Crystal & System & Method & Remark & Change from r2SCAN in the barrier to migrate 10 Å from its lowest site [eV] \\
\hline
extra potassium atom in amorphous hydrogenated silicon carbide (a-SiC:H) with H content of 42% & charge +1, mean over cells & RPA on r²SCAN's orbitals & not checked against measurements; the glass is a bond-switching model; from 1 of 3 cells & -0.02 \\